DFT results

[DFT-PBE] O₇S₂Sn (P2₁, monoclinic): formation energy per atom = -1.3 eV atom⁻¹
[DFT-r2SCAN] aluminium phosphate (AlPO₄) (P2₁, monoclinic): calculated energy gap = 6.3 eV [observed: AlPO4 (phase not stated): optical gap = 8.1 eV]